1. amorphous In-Ga-Zn-O (In:Ga:Zn = 4:1:1), O atom (bonded to 3 In; to 3 In and 1 Zn without the defect; 2.78 Å from the defect) at an O vacancy with one H 2.9 Å away (charge -1; as H on metal; the missing O was bonded to 3 In and 1 Zn; the metals nearest to the vacant site are In at 1.9 Å, In at 2.1 Å, Zn at 2.2 Å, In at 2.2 Å and In at 3.6 Å): HSE06 on r2SCAN geometries (remark: such values missed their lab check; a learned potential made the glass; it may ionize in a larger cell; metals trap two of the electrons, and in HSE06 such forms are almost never as stable as charge +1) ¹⁷O NMR quadrupolar coupling parameter C_Q 4.78 MHz
2. amorphous In-Ga-Zn-O (In:Ga:Zn = 2:1:1), O atom (bonded to 1 In and 2 Ga; 2.98 Å from the defect) at an O vacancy holding one H (charge +1; as H on metal; the missing O was bonded to 1 In and 2 Ga; nearest metals Ga at 1.7 Å, Ga at 2.2 Å, In at 2.3 Å, In at 3.0 Å and Zn at 3.4 Å): LAK on r2SCAN geometries (remark: such values missed their lab check; a learned potential made the glass) ¹⁷O NMR quadrupolar coupling parameter C_Q -4.39 MHz
3. amorphous In-Ga-Zn-O (In:Ga:Zn = 1:4:1), O atom (of a hydroxyl; neighbours Ga at 2.03 Å (which has 5 O), In at 2.22 Å (6 O), In at 2.23 Å (5 O); H at 0.963 Å; 0.96 Å from the defect) at interstitial H (charge +1; as a hydroxyl; nearest metals Zn at 2.4 Å, Ga at 2.5 Å, Ga at 2.5 Å, In at 2.7 Å and In at 2.8 Å): LAK on r2SCAN geometries (remark: such values missed their lab check; a learned potential made the glass) ¹⁷O NMR quadrupolar coupling parameter C_Q -6.20 MHz, EFG tensor asymmetry 0.17
4. amorphous In-Ga-O with In:Ga = 1:1, O atom (bonded to 1 In and 2 Ga at 1.87 to 2.12 Å), melt-quench model no. 7, without defects: r2SCAN with semicore states (remark: such values missed their lab check; a learned potential made the glass) ¹⁷O NMR quadrupolar coupling parameter C_Q 4.01 MHz
5. Ga2O3 in the amorphous phase, O atom (bonded to 3 Ga at 1.91 to 1.98 Å), melt-quench model no. 6, without defects: r2SCAN with semicore states (remark: such values missed their lab check; a learned potential made the glass) ¹⁷O NMR quadrupolar coupling parameter C_Q 3.89 MHz
6. amorphous In-Zn-O with In:Zn = 2:1, O atom (bonded to 3 In at 2.07 to 2.15 Å), melt-quench model no. 3, without defects: r2SCAN with semicore states (remark: such values missed their lab check; a learned potential made the glass) ¹⁷O NMR quadrupolar coupling parameter C_Q 4.54 MHz
7. amorphous In-Ga-O with In:Ga = 1:5, O atom (bonded to 1 In and 2 Ga; 2.68 Å from the defect) at interstitial H (charge -1; as H on metal; nearest metals Ga at 1.5 Å, In at 2.3 Å, Ga at 2.3 Å, Ga at 3.5 Å and Ga at 3.5 Å): LAK on r2SCAN geometries (remark: such values missed their lab check; a learned potential made the glass; usually not the lowest form at this charge; includes a lasting rearrangement of the glass) ¹⁷O NMR quadrupolar coupling parameter C_Q 4.26 MHz
8. amorphous In-Ga-Zn-O (In:Ga:Zn = 5:1:3), O atom (bonded to 4 In and 1 Zn at 2.03 to 2.49 Å), melt-quench model no. 6, without defects: r2SCAN with semicore states (remark: such values missed their lab check; a learned potential made the glass) ¹⁷O NMR quadrupolar coupling parameter C_Q -2.13 MHz